Bi3Ba2 (space group Immm, no. 71), (001) biaxial strain, ε = +1%
functional: DFT-PBEsol
near-Fermi-level density of states (DOS, window half-width ≈ 0.2 eV): 0.467 states/eV per atom
E_strained − E_unstrained: 1.974 meV/atom
average in-plane stress (tensile positive): 0.825 GPa

ScLa4 (space group R-3m, no. 166), P = 2 GPa
functional: DFT (LDA)
near-Fermi-level density of states (DOS, window half-width ≈ 0.2 eV): 1.705 states/eV per atom

Sc2SiS (space group R-3m, no. 166)
functional: DFT (r2SCAN)
near-Fermi-level density of states (DOS, window half-width ≈ 0.2 eV): 0.265 states/eV per atom
Fermi velocity averaged over the Fermi surface: 4.835 10⁵ m/s

Zr2CN (space group Pmma, no. 51)
functional: hybrid DFT (HSE06)
near-Fermi-level density of states (DOS, window half-width ≈ 0.2 eV): 0.350 states/eV per atom

InAu5P (space group P4/mmm, no. 123)
functional: r²SCAN+rVV10
near-Fermi-level density of states (DOS, window half-width ≈ 0.2 eV): 0.324 states/eV per atom

Ni6CuNb (space group Cmmm, no. 65), (001) biaxial strain, ε = -1%
functional: r²SCAN+SOC
near-Fermi-level density of states (DOS, window half-width ≈ 0.2 eV): 0.993 states/eV per atom
E_strained − E_unstrained: 2.379 meV/atom
average in-plane stress (tensile positive): -3.608 GPa

TiY3N4 (space group Cmmm, no. 65), using the Y3ZrN4 cell parameters
functional: rev-vdW-DF2
near-Fermi-level density of states (DOS, window half-width ≈ 0.2 eV): 0.224 states/eV per atom

Mo5NbZr2 (space group C2/m, no. 12), using the Ti2NbMo5 cell parameters
functional: hybrid DFT (HSE06)
near-Fermi-level density of states (DOS, window half-width ≈ 0.2 eV): 0.704 states/eV per atom

SnZnTi6 (space group Pm-3, no. 200)
functional: hybrid DFT (HSE06)
near-Fermi-level density of states (DOS, window half-width ≈ 0.2 eV): 0.763 states/eV per atom
VRH shear modulus G: 68.62 GPa
Young's modulus (Voigt–Reuss–Hill average): 173.4 GPa
C11: 220.6 GPa
C12: 72.91 GPa
C44: 65.33 GPa

W2HfC2 (space group R-3m, no. 166)
functional: DFT (r2SCAN)
near-Fermi-level density of states (DOS, window half-width ≈ 0.2 eV): 0.418 states/eV per atom
ħω_p (directional average): 6.169 eV
basal-plane Drude plasma energy ħω_p: 6.187 eV
ω_p ∥ c: 6.133 eV
direction-averaged resistivity scaling figure of merit (ρ_0λ): 8.684 10⁻¹⁶ Ω m²
basal-plane resistivity scaling figure of merit (ρ_0λ): 8.906 10⁻¹⁶ Ω m²

Pb4Sb2O (space group I4/mmm)
functional: WC
near-Fermi-level density of states (DOS, window half-width ≈ 0.2 eV): 0.127 states/eV per atom

WSiC2 (space group Pmc21, no. 26), using the TiSiC2 cell parameters
functional: DFT (LDA)
near-Fermi-level density of states (DOS, window half-width ≈ 0.2 eV): 0.361 states/eV per atom